Task: estimate the PBEsol ΔSCF on r2SCAN+rVV10 geometries result for a C atom (in C14H16Ru; bonded to 3 C and Ru; one of 2 alike) of reacted Ru(EtCp)2 (split into C14H16Ru (on Ru) and 2 × H (on Ru)) on Ru(0001) (clean surface) (coverage 0.99 per nm²) (remark: its lab check passed, but had no case like this; other products may be lower; the hole is probably overscreened in this small cell).
Answer: C 1s XPS peak position on a Fermi-referenced binding-energy scale calibrated with one measured line 285.16 eV

Task: estimate the r2SCAN ΔSCF on r2SCAN+rVV10 geometries result for a C atom (in C2H6Si; bonded to 3 H and Si, and to Mo of the surface) of the adsorbed product of the step SiMe3* → SiMe2* + Me* (earlier: SiMe3(NMe2) dissociates at its bond to NMe2) on Mo(110) (clean surface) (coverage 0.89 per nm²) (remark: its lab check passed, but had no case like this; the product may have lower forms).
Answer: C 1s XPS peak position on a Fermi-referenced binding-energy scale calibrated with one measured line 283.98 eV

Task: estimate the PBEsol ΔSCF on r2SCAN+rVV10 geometries result for a C atom (in C6H14NSi; bonded to 2 H and 2 C; one of 2 alike) of the adsorbed product of the step O-H* + SiMe3(NC4H8) → O-SiMe2(NC4H8)* + CH4 on amorphous SiO2 with a surface OH density of 4.1 nm⁻² (coverage 0.69 per nm²) (remark: its lab check passed, but had no case like this; one small patch, and a learned potential made the glass; the surface is metastable, as it has a lower form; the product may have lower forms).
Answer: carbon 1s ionisation energy referred to the adsorbate-free surface's vacuum level after calibration against a single measured line 290.32 eV

Q: What does r2SCAN ΔSCF on r2SCAN+rVV10 geometries give for a C atom (in C3H9Si; bonded to 3 H and Si; one of 3 alike) of reacted SiMe3Cl (split into C3H9Si (on O) and Cl (on In)) on bixbyite In2O3 exposing an adsorbate-free (111) plane (coverage 0.56 per nm²) (remark: its lab check passed, but had no case like this; other products may be lower)?
A: The carbon 1s ionisation energy referred to the adsorbate-free surface's vacuum level after calibration against a single measured line is 288.74 eV.